First-principles data

## InGaS3 (Cmc2_1)
HSE06+D3(BJ) results
largest normal-mode wavenumber at the simulation cell's Brillouin-zone center: 406.8 cm^-1

## CuGe2P3 (Cm)
r2SCAN+D3(BJ) results
calculated bandgap energy: 0.00 eV
experiment: CuGe2P3 (phase not stated): band gap = 0.9 eV (298 K)

## Sr2LiNSe (P4/mmm)
DFT (PBEsol) results
remark: without LO-TO splitting
maximum zone-center phonon frequency (no LO-TO splitting): 521 cm^-1

## Hf2WN3 (Immm), on the lattice of Hf2CrN3
DFT (r2SCAN) results
density of states within about 0.2 eV of the Fermi energy: 0.307 states/eV per atom

## AlInSrTeSe3 (Aem2)
DFT (PBEsol) results
formation energy per atom: -1.02 eV atom⁻¹

## Al6AsSb5 (Pmm2)
DFT (PBEsol) results
min. optical phonon freq. at Γ (imag. as negative): 47.98 cm^-1

## Al2Ga2As3P (Fmm2)
hybrid DFT (HSE06) results
calculated bandgap energy: 2.00 eV

## TiSSe (P2_1/m)
SOGGA results
density of states within about 0.2 eV of the Fermi energy: 0.240 states/eV per atom

## Mg2Si2P3As (C2)
PET-OMat-S (machine-learned potential) results
arithmetic mean of the Voigt and Reuss shear moduli: 31.79 GPa
E_Hill: 82.37 GPa
VRH Poisson's ratio: 0.296
isotropic aggregate VP: 6.508 km/s
polycrystalline shear wave velocity: 3.505 km/s
θD from elastic constants: 416.6 K

## RuPdF6 (R-3), under biaxial strain of +0.5% in the (0001) plane
DFT (PBEsol) results
min. optical phonon freq. at Γ (imag. as negative): 131.1 cm^-1

## MgBaSe2 (Cmcm)
DFT (r2SCAN) results
me*: 0.46 mₑ

## TiPdSi (P-62m)
MACE-MPA-0 (machine-learned potential) results
formation energy per atom: -0.80 eV atom⁻¹

## In2Al2NPAs2 (Amm2)
hybrid DFT (HSE06) results
remark: doubtful: it includes the strain energy of another functional's geometry
mixing energy relative to Al4NPAs2 and In4NPAs2 in the Amm2 structure: -12.35 meV per atom

## Gd2CN2O2 (P-3m1)
PBEsol+SOC results
net magnetic moment μ: 1.99 μ_B/atom

## ZnNbSc2 (P4/mmm), under biaxial strain of -3.6% in the (100) plane
DFT (PBEsol) results
min. optical phonon freq. at Γ (imag. as negative): 117.3 cm^-1

## B1 SrO, under biaxial strain of -2.4% in the (110) plane
hybrid DFT (HSE06) results
calculated bandgap energy: 4.66 eV
experiment: unstrained SrO (Fm-3m): band gap = 5.8 eV